{"compound": "cubic BaF₂(111) grown on tetragonal GeO₂(100), coincidence cell 2", "method": "r²SCAN+rVV10", "work of separation [J/m²]": 0.651, "shortest distance across [Å]": 1.87, "interface dipole [eV]": -1.63}
{"compound": "P42/mnm TiO2(110) on P-1 In4Sn3O12(01-1)", "method": "r²SCAN+rVV10", "work of separation [J/m²]": 1.28, "shortest distance across [Å]": 1.88, "interface dipole [eV]": 0.0685}
{"compound": "bilayer RuOCl2", "method": "r²SCAN+rVV10", "work of separation [J/m²]": 0.270, "shear stiffness [GPa/nm]": 32.9, "gap between the layers' outermost nuclei [Å]": 2.43}
{"compound": "cubic RbF(100) grown on cubic SrTiO₃(100)", "method": "r²SCAN+rVV10", "work of separation [J/m²]": 1.68, "shortest distance across [Å]": 2.09, "interface dipole [eV]": -2.44}
{"compound": "cubic CdF₂(111) grown on orthorhombic MoO₃(100), coincidence cell 2", "method": "r²SCAN+rVV10", "work of separation [J/m²]": 0.185, "shortest distance across [Å]": 2.67, "interface dipole [eV]": 0.149}
{"compound": "rhombohedral BiI₃(0001) grown on rhombohedral SbI₃(0001)", "method": "r²SCAN+rVV10", "work of separation [J/m²]": 0.213, "shortest distance across [Å]": 4.11, "interface dipole [eV]": 0.00354}
{"compound": "hexagonal Zr₃Al₃C₅(0001) grown on cubic AlSb(111)B", "method": "r²SCAN+rVV10", "remark": "this method failed a lab check: work of separation", "work of separation [J/m²]": 1.60}
{"compound": "cubic NaCl(100) grown on monoclinic Pb₂O₃(10-1), coincidence cell 2", "method": "r²SCAN+rVV10", "work of separation [J/m²]": 0.375, "shortest distance across [Å]": 2.28, "interface dipole [eV]": -0.575}
{"compound": "MgF₂(110)/Pb(111) interface", "method": "r²SCAN+rVV10", "remark": "this method failed a lab check: a work of adhesion's change between two substrates", "work of separation [J/m²]": 0.330, "work of adhesion (at most twice the metal's surface energy) [J/m²]": 0.332, "contact angle [degrees]": 107}
{"compound": "cubic ZrO₂(110) grown on HfO₂(011) [Pbca]", "method": "r²SCAN+rVV10", "work of separation [J/m²]": 2.30, "shortest distance across [Å]": 1.94, "interface dipole [eV]": -0.607}
{"compound": "α-Ta(110) grown on orthorhombic Ni₂Si(100), coincidence cell 2", "method": "r²SCAN+rVV10", "work of separation [J/m²]": 4.53, "shortest distance across [Å]": 2.36, "contact potential [eV]": 0.107}
{"compound": "Fd-3m SrPd2(110) on Fd-3m TiW(110) [bcc (110)]", "method": "r²SCAN+rVV10", "work of separation [J/m²]": 3.41, "shortest distance across [Å]": 2.38, "contact potential [eV]": -0.779}